compound & space group & measured & functional & calculated band gap [eV] \\
\hline
Ge(TeO$_{3}$)$_{2}$ & P2$_{1}$/c & - & HSE06 & 5.25 \\
pyrite FeS$_{2}$ & - & - & PBE & 0.38 \\
K$_{4}$Te$_{2}$(CO$_{3}$) & P-3m1 & - & HSE06 & 1.96 \\
Mn$_{2}$CrO$_{4}$ & Fd-3m & - & r2SCAN+rVV10 & 0.67 \\
NH4VCl4 & I41/a & - & r2SCAN+U+rVV10 & 2.19 \\
Mg$_{4}$NiS$_{5}$ & R-3m & - & HSE06 & 2.60 \\
Cs$_{2}$TeBr$_{2}$F$_{4}$ & I4/mmm & - & HSE06 & 3.31 \\
MgTe & Pnnm & MgTe (phase not stated): band gap 3.49 eV & r2SCAN+rVV10 & 3.01 \\